Task: estimate the LAK on r2SCAN geometries result for titanium-doped Zn₂SnO₄ (P₄₁₂₂) with Ti substituting on 3.12% of Zn sites (7.7×10²⁰ cm⁻³) (periodic supercell, dopant charge state q = 0, site next to 6 O, undoped r2SCAN cell parameters, SOC not included) (remark: not checked against measurements).
Answer: mean energy of the second-lowest minority-spin titanium d level in the conduction band above the valence band maximum 5.46 eV, E_bottom of the second-lowest minority-spin Ti d level in the CB measured from the VBM 5.32 eV, E_top of the second-lowest minority-spin Ti-d resonance in the conduction band, relative to the valence-band maximum 5.74 eV, filling of the second-lowest minority-channel Ti d resonance in the conduction band 0.0 % and on-site Ti weight of the 2nd-lowest minority-spin Ti d state in the CB 45 %

Task: estimate the r2SCAN + Kubo-Greenwood on PBEsol geometries result for S randomly substituted for Ru in ruthenium metal [#194] (mean over directions with stationary atoms, 12.0 defects for every 100 sites of the host lattice) (remark: many defects may have changed form on relaxing).
Answer: residual resistivity ρ_0 74.2 uOhm cm and ρ_res/c (c = defect concentration) 6.2 μΩ cm per % of sites

Task: estimate the r2SCAN on r2SCAN+rVV10 geometries result for a surface O atom (bonded to 2 Zn, and to W of the adsorbate; level with the adsorbate-free surface's top heavy atom) beside the adsorbed product of the step WF5* → WF4* + F* (earlier: WF6 dissociates at its bond to F) on bare w-ZnO(101̄0) (0.75 nm⁻² coverage) (remark: the product may have lower forms).
Answer: net Bader charge of the oxygen atom in the ground state -1.22 e

Task: estimate the HSE06 on r2SCAN geometries result for an O atom (bonded to 2 In and 1 Ga; 3.25 Å from the defect) at interstitial H (charge -1; as a hydroxyl; nearest metals Ga at 2.5 Å, In at 2.6 Å, Ga at 2.8 Å, In at 2.9 Å and Ga at 2.9 Å) in amorphous In-Ga oxide (In:Ga = 1:2) (remark: such values missed their lab check; a learned potential made the glass; metals trap two of the electrons, and in HSE06 such forms are almost never as stable as charge +1; includes a lasting rearrangement of the glass).
Answer: ¹⁷O QCC (C_Q) -3.18 MHz

Q: What does r2SCAN+rVV10 on rev-vdW-DF2 geometries give for an ordered monolayer of the sulfonic acid C18H38O3S (R-SO3H → RSO3* + H*, R = octadecyl, H* on a surface anion) on bare (001) surface of the monoclinic polymorph of ZrO₂ (areal density 2.48 nm⁻², 2-molecule supercell) (remark: this kind of calculation missed its lab check; such changes were mostly too negative; the surface may rebuild to a lower form; includes a rearrangement of the surface)?
A: The coating-induced vacuum level shift without band bending is -1.00 eV.

Task: estimate the r2SCAN result for Os migration by the vacancy mechanism in RuSi [Pm-3m] (starting from Os on Si's site and a vacancy of Si, whose lowest pair has Os moved to Ru's site) (remark: not checked against measurements; may not be converged with the cell's size; the host rearranges differently round the pair and the lone vacancy).
Answer: E_b(solute–vacancy), with E_b > 0 for attraction 0.55 eV

Task: estimate the r2SCAN ΔSCF result for substitutional Ag on the Ga site (Ag(Ga)) in CuAu-I ordered In₀.₅Ga₀.₅As (In and Ga in alternate (001) planes (the real alloy is mostly random), charge 0, atom: As with 1 Ga at 2.42 Å, 1 Ag at 2.56 Å and 2 In at 2.61 Å, 2.6 Å from the defect) (remark: such values missed their lab check; the ground state's spin is unsure; one k-point can split like atoms by about 0.3 eV).
Answer: initial-state contribution to the As 3d core-level shift relative to the perfect crystal -0.25 eV

Q: What does transition-state theory on rev-vdW-DF2//r2SCAN+rVV10 give for the reaction PCl3(g) → PCl2* + Cl* (dissociative adsorption) at neighbouring atoms of two dimers in one row (bare Si and bare Si) on otherwise H-terminated Si(001)-(2×1) (2.36 nm² simulation cell) (remark: r2SCAN+rVV10 missed its lab check on barriers)?
A: The log₁₀ of the first-order rate constant for reaction from the adsorbed state, in s⁻¹, at 400 °C is 11.9, the log₁₀ of the first-order rate constant for reaction from the adsorbed state, in s⁻¹, at 600 °C is 12.0, the log₁₀ of the first-order rate constant for reaction from the adsorbed state, in s⁻¹, at 800 °C is 12.1 and the log₁₀ of the first-order rate constant for reaction from the adsorbed state, in s⁻¹, at 1000 °C is 12.2.

Task: estimate the r2SCAN+rVV10 with PBEsol's Born charges and ε∞ result for rutile TiO2 with 1 Bi for Ti and 1 F for O in 16 formula units (lowest arrangement found, stress-free, space group Fmm2, the ideal rutile cell's axes a ≤ b, single domain at 0 K and fixed strain) (remark: this method missed its lab check; the rutile cell can't hold a distortion that may lower it; a very soft mode makes the permittivity uncertain along one axis; functionals disagree on whether it's polar; the cell is polar, so this may be a frozen ferroelectric's response; undoped rutile TiO2 comes out much too soft).
Answer: mean static dielectric constant ε_0 312, zero-frequency relative permittivity along a 258, b-axis static dielectric constant 258 and total (ionic + electronic) dielectric constant in the c direction 421

Task: estimate the transition-state theory on r2SCAN+rVV10 result for the reaction Si-OH + H2S → Si-SH + H2O of one molecule with one Si-OH bond in amorphous SiO2 with one OH group to six Si (modelled as Si36O75H6) (at one 1.62 Å bond picked for a low product, with the attacked Si bonded to 4 O, and the leaving O to 1 H and 1 Si at an angle of 118° to the bond) (remark: not checked against measurements; the glass is a bond-switching model; no tunnelling or back reaction).
Answer: log₁₀(k_0/s⁻¹) at 25 °C, with the zero-point term absorbed into the prefactor k_0 11.7, log10 of the first-order rate constant in s⁻¹ at 400 °C for a molecule adjacent to the bond -4.5, log10 of the reaction rate per bond in s⁻¹ at 400 °C, in equilibrium with the gas at 1 bar -6.7, log₁₀(k_0/s⁻¹) at 400 °C, with the zero-point term absorbed into the prefactor k_0 11.3, log10 of the first-order rate constant in s⁻¹ at 900 °C for a molecule adjacent to the bond 2.1 and log10 of the reaction rate per bond in s⁻¹ at 900 °C, in equilibrium with the gas at 1 bar -1.8

Q: What does HSE06 give for substitutional Zr on the Si site complexed with substitutional Zr on the Si site (Zr(Si)–Zr(Si)) in alpha-quartz silicon dioxide (charge -1, spin 1/2, about C1 symmetry, nucleus: Zr with 4 O at 1.97 to 1.99 Å, part of the defect and with the most spin) (remark: a lower, rearranged state exists)?
A: The spin-up minus spin-down electron count in the atom's Voronoi cell is 0.423 electrons, the l = 0 projected spin population in the atom's PAW sphere is 0.052 electrons, the net p-electron spin within the atom's projector augmented-wave sphere is 0.005 electrons, the d contribution to the site's PAW-sphere spin magnetisation is 0.221 electrons and the f-projected spin magnetization within the atom's PAW sphere is 0.002 electrons.

Task: estimate the PBEsol result for the band of the rock of CH3 bonded to three Mo (mixed with the symmetric Mo-C stretch of CH3 bonded to three Mo; the lower in wavenumber of 2 such; one mode per cell) at the reacting site after the step NMe2* → NMe* + CH3* (earlier: NMe2 is adsorbed alone) on clean Mo(110) (slab model with a cell area of 1.1 nm²) (remark: not checked against measurements; the product may have lower forms).
Answer: absolute IR intensity A per cell (E-field perpendicular to the surface) 0.0 km/mol

Q: What does r2SCAN give for platinum [#225] (tensile axis ∥ [111], all other σ_ij = 0) (remark: a lower, probably false magnetic state was set aside)?
A: The volume change at 1% tensile strain is 0.2 % and the volume change at 2.5% tensile strain is 0.6 %.

Q: What does r2SCAN give for an O atom (bonded to 3 In at 2.03 to 2.15 Å) (the higher in coupling of 2 such) in In₂O₃ with an amorphous structure (no defects, quench #7) (remark: such values missed their lab check; a learned potential made the glass)?
A: The ¹⁷O QCC (C_Q) is 4.35 MHz and the η (EFG) is 0.82.

Task: estimate the PBEsol result for substitutional Co on the C site (Co(C)) in 3C-silicon carbide (charge state +2, 1 unpaired electron, off-center Co, resembling a vacancy-interstitial pair) (remark: from a small supercell, whose images affect the defect strongly; the force constants are rough; sensitive to a small gap between the defect's levels).
Answer: on-site force constant of Co along the softest direction 9.5 eV/Å², middle eigenvalue of the on-site force-constant matrix of Co 19.8 eV/Å² and on-site IFC of Co (stiffest axis) 20.4 eV/Å²

Q: What does LAK with a full core hole on r2SCAN geometries give for an O atom (neighbours Ga at 1.87 Å (which has 4 O), Ga at 1.87 Å (4 O), Zn at 1.92 Å (4 O); 3.9 Å from the defect) at an O vacancy (charge 0; the missing O was bonded to 3 Ga; nearest metals Ga at 1.4 Å, Ga at 2.2 Å, Ga at 2.8 Å, Zn at 3.3 Å and Ga at 3.3 Å) in non-crystalline Ga-Zn oxide of metal composition Ga:Zn = 2:1 (remark: such values missed their lab check; a learned potential made the glass)?
A: The O K-edge XANES onset shift (same atom, with defect minus without) is 0.44 eV and the O K-edge absorption centroid shift relative to the same atom without the defect is 0.01 eV.